compound  system  theory  remark  dissociation energy at 0 K [eV]
gas-phase dissociation GeMe3(NSi2H6)⁺ → GeMe2(NSi2H6)⁺ + CH3  -  ωB97M-V//ωB97X-D3(BJ)  not checked against measurements  1.05
gas-phase dissociation HfCp2(OH)2⁻ → HfCp(OH)2⁻ + Cp  -  ωB97M-V//ωB97X-D3(BJ)  not checked against measurements; more diffuse functions might bind the anion more; the ion is at best metastable  3.16
gas-phase dissociation SnMe3(CF3)⁻ → SnMe3⁻ + CF3  -  ωB97M-V//ωB97X-D3(BJ)  not checked against measurements; the ion is at best metastable; a dipole-bound anion wouldn't show in this basis  1.47
formation of the Cl⁺ fragment ion from gaseous HfCl3(NC4H8)⁺ by neutral loss of HfCl2(NC4H8)  ligand: pyrrolidino  ωB97M-V//ωB97X-D3(BJ)  not checked against measurements  10.09
gas-phase dissociation C4F10⁻ (much stretched) → n-C3F7⁻ + CF3  parent molecule: decafluorobutane  ωB97M-V//ωB97X-D3(BJ)  not checked against measurements  1.92
gas-phase fragmentation [CF3SO3H]⁻ (weakly associated fragments) → [CF2SO2OH]⁻ + F  parent molecule: trifluoromethanesulfonic acid  ωB97M-V//ωB97X-D3(BJ)  not checked against measurements  4.33
gas-phase reaction Os(OH)3⁻ → Os(OH)2⁻ + OH  -  ωB97M-V//ωB97X-D3(BJ)  not checked against measurements; a ground state's spin is unsure  3.07
gas-phase dissociation Ta(CH2Ph)Cl4⁻ → Ta(CH2Ph)Cl3⁻ + Cl  -  ωB97M-V//ωB97X-D3(BJ)  not checked against measurements  4.21
Cl atom loss from gas-phase AsOCl⁻ to give AsO⁻  -  ωB97M-V//ωB97X-D3(BJ)  not checked against measurements  3.87
gas-phase reaction SnH(NH2)3⁻ → Sn(NH2)3 + H⁻  -  ωB97M-V//ωB97X-D3(BJ)  not checked against measurements; the ion is at best metastable  2.11
dissociation of gaseous Pt(PF3)3⁻ into Pt(PF3)2 and PF3⁻  -  ωB97M-V//ωB97X-D3(BJ)  not checked against measurements  3.37
gas-phase dissociation ZrCl3(OiPr)⁻ → ZrCl2(OiPr)⁻ + Cl  -  ωB97M-V//ωB97X-D3(BJ)  not checked against measurements  5.08
gas-phase dissociation AlMe3⁺ → AlMe2 + CH3⁺  -  ωB97M-V//ωB97X-D3(BJ)  not checked against measurements  4.47
gas-phase dissociation MoO(Me-amd)⁻ → MoO⁻ + Me-amd  Me-amd: N,N'-dimethylacetamidinato  ωB97M-V//ωB97X-D3(BJ)  not checked against measurements; a ground state's spin is unsure  3.75
gas-phase dissociation GeMe2(OMe)2⁺ → GeMe2(OMe)⁺ + OCH3  -  ωB97M-V//ωB97X-D3(BJ)  not checked against measurements  1.28
gas-phase reaction ZrCl4(CO)⁻ → ZrCl3(CO) + Cl⁻  -  ωB97M-V//ωB97X-D3(BJ)  not checked against measurements  2.96
gas-phase dissociation ScEtCl2⁺ → ScCl2 + C2H5⁺  -  ωB97M-V//ωB97X-D3(BJ)  not checked against measurements; unsure, as CCSD(T) disagrees  2.34
gas-phase dissociation GeMeCl3⁺ → GeMeCl2⁺ + Cl  -  ωB97M-V//ωB97X-D3(BJ)  not checked against measurements  0.94
gas-phase dissociation InMe2(GeH3)⁻ → InMe(GeH3)⁻ + CH3  -  ωB97M-V//ωB97X-D3(BJ)  not checked against measurements  1.64
gas-phase dissociation acnac⁻ → CH3CCHC(O)CH3⁻ + NMe  parent molecule: the neutral radical of the 4-methylamino-3-penten-2-onato ligand  ωB97M-V//ωB97X-D3(BJ)  not checked against measurements  4.85
dissociation of gaseous TiCl(OH)⁻ into TiCl and OH⁻  -  ωB97M-V//ωB97X-D3(BJ)  not checked against measurements  4.45
gas-phase dissociation SH(NEtMe)⁻ (in loosely held pieces) → S(NEtMe)⁻ + H  -  ωB97M-V//ωB97X-D3(BJ)  not checked against measurements  1.87
gas-phase dissociation InCl2(StBu)⁺ → InCl(StBu)⁺ + Cl  -  ωB97M-V//ωB97X-D3(BJ)  not checked against measurements  1.95
the gas-phase dissociation CrBr⁻ → Cr⁻ + Br  -  ωB97M-V//ωB97X-D3(BJ)  not checked against measurements; includes a large, rough spin-orbit shift; a ground state's spin is unsure  3.86